cubic perovskite cesium cadmium bromide (Pm-3m); r2SCAN+rVV10; elastic shear modulus: 16 GPa; Young's modulus: 40 GPa [experiment: CsCdBr3 (P63/mmc): shear modulus 7.7 GPa (G66, approximate)]
trigonal Na2MgCdP2 (P3m1); r²SCAN; elastic shear modulus: 32 GPa; Young's modulus: 78 GPa
orthorhombic lithium aluminate (LiAlO2) (Pnma); r2SCAN+rVV10; elastic shear modulus: 144 GPa; Young's modulus: 344 GPa
tetragonal Sc2TcAg (P4/mmm); r²SCAN; elastic shear modulus: 35 GPa; Young's modulus: 95 GPa
orthorhombic NaCaLuZn3O6 (P2_12_12_1); r²SCAN; elastic shear modulus: 62 GPa; Young's modulus: 159 GPa
Na2PbNiO4 (I212121); r2SCAN+U; elastic shear modulus: 67 GPa; Young's modulus: 167 GPa
rhombohedral Sr2Mg2Cu3Zn12 (R-3m); r²SCAN; elastic shear modulus: 43 GPa; Young's modulus: 108 GPa
rhombohedral RbFeF6 (R-3); r2SCAN+U; elastic shear modulus: 9 GPa; Young's modulus: 24 GPa
monoclinic CsGeSbS4 (P2_1); r2SCAN+rVV10; elastic shear modulus: 8 GPa; Young's modulus: 21 GPa
orthorhombic CdZn2WN4 (Pmn2_1); r²SCAN; elastic shear modulus: 57 GPa; Young's modulus: 152 GPa
rhombohedral BeBON (R3m); r²SCAN; elastic shear modulus: 253 GPa; Young's modulus: 592 GPa
tetragonal Cu2MgTiS4 (P-42m); r²SCAN; elastic shear modulus: 20 GPa; Young's modulus: 51 GPa
orthorhombic Sc3ZnAl7Ge (Cmcm); r²SCAN; elastic shear modulus: 65 GPa; Young's modulus: 158 GPa
ZnBe5O6 (P31m); r²SCAN; elastic shear modulus: 131 GPa; Young's modulus: 325 GPa
orthorhombic BaAu2SiSe4 (I222); r²SCAN; elastic shear modulus: 10.5 GPa; Young's modulus: 28.1 GPa
monoclinic Mg2W3O8 (Cm); r²SCAN; elastic shear modulus: 61 GPa; Young's modulus: 162 GPa
monoclinic Cu2NiTiO4 (C2/m); r2SCAN+U; elastic shear modulus: 48 GPa; Young's modulus: 131 GPa
monoclinic HfSn2S4 (C2/m); r2SCAN+rVV10; elastic shear modulus: 15 GPa; Young's modulus: 36 GPa
hexagonal scandium monoselenide (ScSe) (P6_3/mmc); GGA-PBEsol; elastic shear modulus: 42 GPa; Young's modulus: 109 GPa
monoclinic Bi4Sc2In6Ga4O21 (Cm); r²SCAN; elastic shear modulus: 48 GPa; Young's modulus: 128 GPa
WNiB2 (Pmma); r²SCAN; elastic shear modulus: 151 GPa; Young's modulus: 391 GPa
Sc2VMoC4 (P63/mmc); GGA-PBEsol; elastic shear modulus: 156 GPa; Young's modulus: 384 GPa
orthorhombic K2SrBeI4Br2 (Cmc2_1); r²SCAN; elastic shear modulus: 5 GPa; Young's modulus: 13 GPa
hexagonal Ni3ZnGaGe (P-6m2); r²SCAN; elastic shear modulus: 74 GPa; Young's modulus: 191 GPa